Simulation summary

1. In3 Mg2 S8 Ti1 [R-3m], Al substituting for Mg, on 1 of 4 sublattice sites: WC (remark: doubtful: it includes the strain energy of another functional's geometry) ΔE_sub 1.06 eV
2. A-type Y2O3 [P-3m1], W substituting for Y, on 1 of 18 sublattice sites: GGA-PBEsol ΔE_sub 7.33 eV
3. Ba3 S1 Se2 [P-3m1], N substituting for S, on 1 of 4 sublattice sites: GGA-PBEsol ΔE_sub 4.93 eV
4. In3 Te3 Y10 [P-62m], Br substituting for Te, on 1 of 6 sublattice sites: rVV10 (remark: doubtful: it includes the strain energy of another functional's geometry) ΔE_sub 0.56 eV
5. CoAl4 [I4/mmm], Ga substituting for Al (12-fold site), 1 in 36: mBEEF (remark: doubtful: it includes the strain energy of another functional's geometry) ΔE_sub -0.04 eV
6. B2 Ga2 P3 Sb1 [P1], Te substituting for P (site 2 of 6), on 1 of 12 sublattice sites: r2SCAN+D3(BJ)-ATM (remark: doubtful: it includes the strain energy of another functional's geometry) ΔE_sub 2.03 eV
7. O4 Sc1 V1 [Cmcm], Ta substituting for vanadium, on 1 of 6 sublattice sites: GGA-PBEsol ΔE_sub -0.80 eV
8. As3 In4 N1 [P-4m2], C substituting for N, on 1 of 4 sublattice sites: SevenNet-0+D3(BJ) (machine-learned potential) ΔE_sub 1.90 eV
9. TiCrIr6 [P-6m2], Fe substituting for Ir (site 2 of 2), 1 in 18: r2SCAN meta-GGA ΔE_sub 0.47 eV
10. TiO2-II [Pbcn], La substituting for Ti, 1 in 8: r2SCAN+D3(BJ)-ATM ΔE_sub 2.83 eV
11. Al4 Ga1 In1 Sb6 [Pm], Pb substituting for In, on 1 of 4 sublattice sites: r2SCAN meta-GGA (remark: doubtful) ΔE_sub 1.24 eV
12. Y5Co2Pt [Fmmm], Zn substituting for Co, 1 in 8: BLYP (remark: doubtful: it includes the strain energy of another functional's geometry) ΔE_sub 0.25 eV
13. Au3 Pd1 Zr2 [P4mm], Ni substituting for Pd, on 1 of 4 sublattice sites: HSE06 hybrid DFT ΔE_sub 1.05 eV
14. Ge1 S2 [I-42d], Ti substituting for Ge, on 1 of 10 sublattice sites: r2SCAN+D3(BJ)-ATM ΔE_sub -2.34 eV
15. Cl6 O1 Sr4 [P6_3mc], K substituting for Sr (10-fold site), on 1 of 16 sublattice sites: r2SCAN+rVV10 ΔE_sub 4.23 eV
16. ordered In0.125Al0.875N [Pm], Si substituting for N (site 5 of 8), on 1 of 16 sublattice sites: PET-OMAD-S (machine-learned potential) ΔE_sub 8.11 eV
17. In3 La3 Zn8 [C2/m], Cd substituting for In (8-fold site), on 1 of 6 sublattice sites: GGA-PBEsol ΔE_sub 0.16 eV
18. Sr5 Zn6 [C2/m], Li substituting for Zn (site 3 of 3), on 1 of 18 sublattice sites: r2SCAN+D3(BJ)-ATM ΔE_sub 0.55 eV
19. Ag2 Ge1 Hg1 Te4 [I-4], Cd substituting for Hg, on 1 of 4 sublattice sites: r2SCAN meta-GGA ΔE_sub -0.69 eV
20. C2 Ge2 Sc3 Zr1 [P3m1], Hf substituting for Zr, on 1 of 4 sublattice sites: r2SCAN+SOC (remark: doubtful: it includes the strain energy of another functional's geometry) ΔE_sub -0.05 eV
21. Ag1 C4 N3 [Ima2], Hg substituting for Ag, on 1 of 4 sublattice sites: r2SCAN+D3(BJ) ΔE_sub 1.26 eV
22. As2 Au3 La1 [P-1], Zr substituting for La, on 1 of 4 sublattice sites: r2SCAN meta-GGA (remark: doubtful: it includes the strain energy of another functional's geometry) ΔE_sub 2.62 eV
23. CuAl2-type FeGe2, Os substituting for Fe, on 1 of 8 sublattice sites: r2SCAN meta-GGA (remark: doubtful) ΔE_sub -0.15 eV
24. Al3 Ga1 In4 N8 [Pm], Sc substituting for In (site 2 of 4), on 1 of 8 sublattice sites: r2SCAN+rVV10 ΔE_sub -3.53 eV